First-principles data

[r²SCAN+rVV10] hexagonal NiTiTe₃ (P6₃mc): density = 6.93 g/cm3, energy relative to competing phases = 102 meV atom⁻¹, cohesion energy = 3.96 eV/atom, DOS(EF) = 0.42 per eV per atom
[DFT-r2SCAN] MgCrO4 (P-1): density = 2.80 g/cm3, cohesion energy = 5.00 eV/atom